DFT results

With r2SCAN molecular dynamics, we obtain for the recoil ejection of SiI from the surface of Si(100)-(2×1):H surface (one H per dimer atom) after substitution of I for H at 6.8 sites/nm² (SiI with 3 Si-Si bonds to the surface given a translational kick straight out along the normal, its Si starting 2.45 Å under the highest atom, in a 1.18 nm² cell at 0 K) (remark: not checked against measurements) an outward kinetic energy left to the Si once it has escaped (estimated after a recoil of 27.43 eV) of 2.03 eV, an outward kinetic energy left to the SiI once it has escaped (estimated after a recoil of 28.98 eV) of 19.71 eV and an outward kinetic energy left to the SiI once it has escaped (estimated after a recoil of 32.33 eV) of 23.86 eV.